nitrogen substituting for oxygen in amorphous indium gallium zinc oxide (In:Ga:Zn = 5:1:3), original O-site coordination: 1 Zn + 3 In at 2.06, 2.09, 2.12 and 2.46 Å, respectively / HISS (remark: a learned potential made the glass; not checked against measurements, and a related check on crystals missed; one site in one model) / O-vacancy filling reaction energy vs. ½N2 (q_empty = 0, q_filled = -1, EF at CBM, favorable below zero) 0.60 eV
polar orthorhombic (Pca21) Hf0.5Zr0.5O2 with Sc on 6.25% of the cation sites and compensating vacancies on 1.56% of the O sites, (001) film at -2% biaxial strain, one quasi-random Hf15Zr15Sc2O63 cell, uniform polarization reversal through the tetragonal structure / LDA (remark: not checked against measurements) / polarisation switching barrier 39.1 meV per formula unit / reaction energy of polarization switching, E_final − E_initial, without dopant rearrangement 6.2 meV per formula unit / Ps = ΔP/2 along the c axis 57.4 μC/cm²
gaseous SbH2(OEt), name: ethoxodihydridoantimony / ωB97X-D3(BJ) / Hirshfeld atomic charge of Sb 0.35 e / net Hirshfeld charge on each monatomic H ligand of the central Sb -0.06 e / Hirshfeld fragment charge of the ethoxido ligand -0.22 e
the (110) twin boundary in monoclinic HfO2 / r2SCAN (remark: a lower structure may exist) / radius of the largest interstitial hole, to the nearest nucleus 2.13 Å
a-Si3N4 slab terminated by NH2 (4.3 nm⁻²) and NH (4.3 nm⁻²), bis(ethylcyclopentadienyl)ruthenium adsorbed on a full inhibitor layer of benzotriazole (bound by benzotriazole + NH2* → C6H4N3* + NH3; 3.4 per nm²), surface cell area 1.16 nm², p = 10 Pa / transition-state theory on r2SCAN+rVV10 (remark: not checked against measurements; one patch of a glass that a learned potential made; the slab has a lower form; with estimated vibrations) / log10 of the equilibrium site occupancy (fraction of sites) by the intact molecule at 250 °C, neglecting reactions -8.4
a-InGaO (In:Ga = 1:1), O atom (bonded to 2 In and 1 Ga; 4.00 Å from the defect) at an O vacancy holding one H (charge +1; as H on metal; the missing O was bonded to 3 In and 1 Ga; nearest metals Ga at 1.9 Å, In at 2.2 Å, In at 2.5 Å, In at 2.8 Å and In at 3.2 Å) / HSE06 on r2SCAN geometries (remark: such values missed their lab check; a learned potential made the glass) / C_Q (e²qQ/h) of ¹⁷O 5.71 MHz
an isolated pair of neutral N and Co atoms, lowest electronic state found, spin-unrestricted / scalar-relativistic r2SCAN / ⟨S²⟩ at 0.125 Å 2.03 / ⟨S²⟩ at 0.15 Å 2.05 / ⟨S²⟩ at 0.2 Å 2.08 / ⟨S²⟩ at 0.25 Å 2.07 / ⟨S²⟩ at 0.3 Å 2.07 / ⟨S²⟩ at 0.35 Å 2.06
gaseous SiH3F, name: fluorosilane / binary-encounter-Bethe (BEB) theory on Hartree-Fock orbitals with an ωB97M-V threshold (remark: not checked against measurements) / electron energy at the ionization cross section maximum 79 eV
V_O near the a-HfO2/a-InGaZn4O7 interface, 6.7 Å into the amorphous InGaZn4O7 from interface 1, total charge +2, reaction: H in the O vacancy + H on a nearby anion → the vacancy + H2 / r2SCAN + harmonic transition-state theory (remark: one path at one site in one model; an end point may not be fully relaxed; may include a change elsewhere in the stack; the reactants have a lower arrangement; only H's modes are counted, with one too many at the saddle; no tunnelling; not checked against measurements) / forward H/D kinetic isotope effect at 125 °C 2.1 / forward H/D kinetic isotope effect at 400 °C 1.5
hydroxyl-terminated wurtzite ZnO(0001) with bridging OH at a surface density of 5.6 nm⁻², Cl atom (in AlCl2; bonded to Al) of the adsorbed product of the step O-H* + AlCl3 → O-AlCl2* + HCl, adsorption density 0.92 nm⁻² / r2SCAN ΔSCF on r2SCAN+rVV10 geometries (remark: its lab check passed, but had no case like this; the slab has an unscreened polarization field; the slab's own field lowers the top's lines by roughly 0.2 eV against the substrate's; the product may have lower forms) / Cl 2p3/2 core-level binding energy (CLBE, from the surface's pre-adsorption vacuum level, aligned to one measured peak) 202.45 eV
F dopant at the O site of amorphous In-Ga-O with cation ratio In:Ga = 2:1, EF at the conduction band edge, referenced to half the total energies of F2 and O2 / HSE06 (remark: a learned potential made the glass; not checked against measurements; some of its traps are shallow in r2SCAN, and may ionise in a larger cell) / formation energy standard deviation among defect sites, charge -1 0.53 eV
L21 AlNbRu2, r2SCAN lattice parameters and atomic positions / r2SCAN+SOC (remark: its Fermi surface is small, so slight doping could change this greatly; it has a gap, or nearly one, in some functional, so may be no metal) / G/A (ballistic) across (001) 0.0315 ×10¹⁵ S/m² / G/A (ballistic) across (110) 0.0334 ×10¹⁵ S/m² / G/A (ballistic) across (111) 0.0348 ×10¹⁵ S/m²